Pd in Fm-3m, S trapped at a vacancy, vacancies in equilibrium, under 1 bar each of H2S and H2, if no compound forms by r²SCAN+rVV10 on rescaled r²SCAN geometries (remark: not checked against measurements; run without spin, though r2SCAN would give the crystal moments; beyond the dilute limit, so only a formal value) → log10 of the sulfur solubility (atoms per host atom) at 100 °C -1.9, log10 of the sulfur solubility (atoms per host atom) at 400 °C -1.6, log10 of the sulfur solubility (atoms per host atom) at 800 °C -1.3